Simulation summary

MgO [Fm-3m], B on Mg's site next to Ti on Mg's site, charge +2, spin 1/2, about C1 symmetry, nucleus: Ti with 6 O at 1.97 to 2.15 Å, part of the defect and with the most spin; r2SCAN on HSE06 geometries (remark: transition-metal guests' couplings missed their lab check; much of the isotropic part may be the PAW potential's error; the orbital term is left out, and may be large; in a test radical the isotropic part was over 25% off the all-electron value); isotropic ⁴⁷Ti hyperfine coupling a 27.2 MHz
amorphous Ga-Zn oxide (Ga:Zn = 1:2), mean spectrum of 8 random O atoms, defect-free, quenched sample 4, 1 eV broadening, energy scale calibrated to ZnO's measured peak; r2SCAN with half a core hole (remark: such values missed their lab check; a learned potential made the glass); onset of the O K-edge absorption (where the cross-section reaches 0.25 Mb) 532.22 eV; centroid of the O K-edge absorption (over 528 to 548 eV) 539.08 eV; peak energy of the O K-edge absorption (the only peak) 536.2 eV
gaseous CoCl(CO), name: carbonylchlorocobalt; G0W0@ωB97X-D3(BJ)//ωB97X-D3(BJ) (remark: not checked against measurements); binding energy of occupied level 13 (counted from the highest, with levels of like energy grouped) 17.2 eV; binding energy of occupied level 14 (counted from the highest, with levels of like energy grouped) 20.2 eV; binding energy of occupied level 15 (counted from the highest, with levels of like energy grouped) 23.3 eV; binding energy of occupied level 16 (counted from the highest, with levels of like energy grouped) 36.2 eV
amorphous phase of In-Ga-Zn-O with 2:1:3 cation stoichiometry, Zn atom (with a share of the trapped electrons; neighbours O at 1.94, 1.97 and 2.35 Å; nearest metal Ga at 2.39 Å; 3.24 Å from the defect) at an O vacancy holding one H (charge -1; as H on metal; the missing O was bonded to 1 In and 3 Zn; nearest metals Zn at 2.0 Å, Zn at 2.2 Å, In at 2.2 Å, Zn at 2.4 Å and Zn at 3.2 Å); r2SCAN ΔSCF (remark: not checked against measurements; a learned potential made the glass; it may ionize in a larger cell; metals trap two of the electrons, and in HSE06 such forms are almost never as stable as charge +1; without the cell's charged background, about 0.2 eV higher per unit of positive charge); core-level Zn 2p binding-energy shift (relative to its element's mean in the defect-free film) -0.08 eV
GaN, pair made of a B dopant on a Ga site and a S dopant on a N site, charge +1, Cs symmetry, local vibrational mode: the 2nd highest of 8; DFT (r2SCAN); share of the mode's kinetic energy (on the defect's B) 0.53; share of the mode's kinetic energy (on an N 1.59 Å from the defect's B, the higher in share of 2 such) 0.11; share of the mode's kinetic energy (on an N 1.59 Å from the defect's B, the lower in share of 2 such) 0.10; share of the mode's kinetic energy (on an N 1.60 Å from the defect's B) 0.06; angle of the motion from the c axis (for the defect's B) 22 degrees
monoclinic HfO2, pair made of a Sc dopant on a Hf site and H at an interstitial site, charge 0, atom: Sc with 7 O at 2.10 to 2.21 Å and 1 H at 2.23 Å, part of the defect; DFT (r2SCAN); Bader charge of Sc (ground state) 2.10 e
zinc-blende ZnSe [F-43m], As on Se's site, charge -1, no free-carrier scattering, 1e20 defects/cm³; PBEsol (partly with r2SCAN force constants) + T-matrix and Boltzmann transport (remark: the same calculation in r2SCAN missed its lab check on dopants that give free carriers; the change in the bonds probably reaches beyond the atoms calculated); lattice thermal conductivity at 300 K (with only the defect's mass change) 18.1 W/(m K)
4H-SiC, pair made of a Ga dopant on a Si site and a S dopant on a C site, most favourable atomic arrangement for each defect charge; DD-r2SCAN (remark: not checked against measurements); lowest principal value of the elastic dipole (positive if it expands the crystal) (charge 0) 17.8 eV; middle principal value of the elastic dipole (positive if it expands the crystal) (charge 0) 21.1 eV; highest principal value of the elastic dipole (positive if it expands the crystal) (charge 0) 22.6 eV
the aqueous oxidation of the Si-H bond of Si(SiH3)(SnH3)(OH)-H (a cluster model of SiGeSn) by H2O2, 3 further explicit waters, etchant at 1 mol/L, one-step oxidation; PBE0-D3(BJ)/SMD//B3LYP-D4 (remark: this method missed its lab check; the change with temperature is unreliable; a lower path may exist); log10 of the Eyring rate per bond in s⁻¹ (80 °C, 1 mol/L of etchant) -7.1
WF adsorbed on the silicon-terminated (112) face of tetragonal WSi2 already covered with 9.6 oxygen atoms per square nanometer, lateral cell area: 1.24 nm²; rev-vdW-DF2 (remark: the surface itself rearranges; the layer rearranges into a lower form than its reference; an adsorbed state may be short-lived; the search may have missed a lower arrangement of the layer; may include a further rebuilding of the surface); net Bader charge on the adsorbate 0.03 e; work function change on adsorption 0.32 eV; highest harmonic wavenumber of the adsorbate 634 cm-1
breaking of the In–O bond in the In2O3 model compound In(OH)2(H2O)-OIn(OH)2(H2O) by the HO2⁻ ion (its O–O bond remaining unbroken) under aqueous conditions, microsolvated by 3 extra waters, 1 mol/L etchant, metal binds the entering ligand first; r2SCAN-D4/SMD//B3LYP-D4 (remark: this method missed its lab check; the metal has fewer neighbors than in many solids, so may react far more easily than its film; the metal may hold too few waters; ωB97M-V's barriers on metals are below measured ones; forms with a further bridge, which can be much lower, were left out); Gibbs energy barrier at 25 °C (largest rise from the reactants or any minimum reached first) 32.9 kJ/mol; log10 of the Eyring rate per bond in s⁻¹ (25 °C, 1 mol/L of etchant) 7.0
amorphous-phase La2Si2O7, reaction La-O + HCl → La-Cl + H-O of one molecule with one La-O bond, one scissile bond of 2.43 Å picked for a low-energy TS, attacked La centre bearing 9 O, departing O bearing 1 Si and 2 La at 103° and 110° to the scissile bond; r2SCAN+rVV10 (remark: this method missed its lab check on reaction energies; a learned potential made the glass; other bonds change too; the search is unsure in glasses with a metal; the molecule falls apart with no barrier; the attacked bond doesn't fully break); reaction energy (from the free gas and the empty glass, negative if favourable) -1.45 eV
amorphous In-Zn oxide (In:Zn = 1:5), In atom (bonded to 5 O; 3.37 Å from the defect) at an O vacancy (charge 0; the missing O was bonded to 1 In and 3 Zn; nearest metals Zn at 1.7 Å, Zn at 1.7 Å, Zn at 1.7 Å, In at 2.5 Å and In at 3.4 Å); HSE06 on r2SCAN geometries (remark: such values missed their lab check, which had only other elements; a learned potential made the glass); quadrupole coupling C_Q of ¹¹⁵In -99 MHz
S migration (outward) at NbSi2(10-12) (Si termination), S coverage 1.0 nm⁻², lowest-energy subsurface site (depth ≤ 2.15 Å) → lowest-energy adsorption site; RPBE + harmonic transition-state theory on rescaled rev-vdW-DF2 geometries and vibrations (remark: not checked against measurements; a host atom moved far off its site; metastable, as a structure with a displaced host atom lies over 1 eV lower; a lower route may have been missed; rough, as the saddle is mainly a motion of other atoms; the saddle leads to a state with a displaced host atom); log10 of the rate constant in s⁻¹ (200 °C) 10.6; log10 of the rate constant in s⁻¹ (300 °C) 11.0; log10 of the rate constant in s⁻¹ (400 °C) 11.3
surface dissociation step SiF2CH3* + * → SiFCH3* + F* on Si/Ti-terminated Ti5Si3(0001); harmonic transition-state theory on r2SCAN+rVV10//rev-vdW-DF2 (remark: the same calculation in rev-vdW-DF2 missed its lab check on barriers; run without spin, with rev-vdW-DF2's change with spin added; the program warned about an electronic state); log10 of the forward rate constant in s⁻¹ (200 °C) -0.1; log10 of the forward rate constant in s⁻¹ (300 °C) 2.1; log10 of the forward rate constant in s⁻¹ (400 °C) 3.7; log10 of the backward rate constant in s⁻¹ (300 °C, per site at unit coverages) -3.8
clean (1-102) face of Al2O3 in the alpha phase, surface Al atom (bonded to 5 O, and to F of the adsorbate; level with the adsorbate-free surface's top heavy atom) beside reacted HF (split into F (on Al) and H (on O)), surface coverage 0.82 nm⁻²; PBEsol ΔSCF on r2SCAN+rVV10 geometries (remark: its lab check passed, but had no case like this; its calibration, in a metal, may not carry over; other products may be lower); core-level Al 2p3/2 binding energy (from the vacuum level of the adsorbate-free surface, calibrated to one measured line) 79.00 eV